Simulation summary

Crystal  System  Theory  Remark  Energy cost of replacing one aluminum atom by carbon, relative to gaseous CH4 less 2 H2 and to solid aluminum [eV]  E_seg (vs. equivalent site 4.2 Å deep, negative when this site is preferred) [eV]
C in place of one Al atom in the top plane of the Al/Ru-terminated RuAl(110) surface  C relaxes off the site  RPBE on rescaled rev-vdW-DF2 geometries  the same calculation in rev-vdW-DF2 missed its lab check on pure metals  3.93  -1.12